monoclinic BiTl2P2S7 in C2/c | PBE0 | theoretical band gap: 3.65 eV
CaC2-type LuC2 in I4/mmm | BEEF-vdW, with its ensemble's spread | formation energy: -0.18 eV per atom [measured: formation enthalpy -117 kJ/mol (298 K)]